Calculated properties

Within HSE06 on r2SCAN geometries, a Zn atom (bonded to 4 O and 1 H; to 4 O without the defect; 1.97 Å from the defect) at interstitial H (charge -1; as H on metal; nearest metals Ga at 1.8 Å, Zn at 1.8 Å, Zn at 2.0 Å, Ga at 2.7 Å and In at 3.5 Å) in InGaZnO₄ (amorphous, quench rate = 270 K/ps) (remark: such values missed their lab check; a learned potential made the glass; usually not the lowest form at this charge) is found to have a ⁶⁷Zn NQCC (C_Q) of 7.6 MHz.

The reaction O-H* + CoCp2 → O-Co(C5H5)* + CpH (first ligand exchange) on SiO₂(101) surface (α-cristobalite) bearing 4.9 OH/nm² as single silanols (1.63 nm² cell) was studied in rev-vdW-DF2//r2SCAN+rVV10 (remark: not checked against measurements; its electronic state is in doubt), where its overall reaction energy, from separated reactants to separated products equals 1.47 eV, its energy of reaction from isolated reactants to isolated products, at the best site identified equals 1.16 eV and its desorption energy of the volatile product equals 1.64 eV.